compound & case & functional & remark & result \\
\hline
clean C54-TiSi$_{2}$(001) & surface Ti atom (bonded to 8 Si, and to I of the adsorbate; level with the adsorbate-free surface's top heavy atom; one of 2 alike) beside intact adsorbed TiI4, θ = 0.64 nm⁻² & r²SCAN ΔSCF on r²SCAN+rVV10 geometries & its lab check passed, but had no case like this; the thin slab distorts; the surface is metastable, as it has a lower form; partly dissociated, with a bond stretched by over 18% & Ti 2p3/2 CLS relative to the substrate component 0.64 eV; Ti 2p3/2 core-level shift excluding final-state screening, relative to the same line of the substrate 1.02 eV; Ti 2p3/2 core-level shift from the substrate line (final-state part only) -0.38 eV \\
hydroxylated anatase TiO$_{2}$(001) surface (4.7 terminal OH/nm²) & surface Ti atom (bonded to 5 O, and to O of the adsorbate; 1.6 Å below the adsorbate-free surface's top heavy atom) beside intact adsorbed EtOH, θ = 0.78 nm⁻² & PBEsol ΔSCF on r²SCAN+rVV10 geometries & the real surface's full reconstruction is left out; less sure for a transition metal in a compound & Ti 2p3/2 CLS relative to the substrate component 0.06 eV \\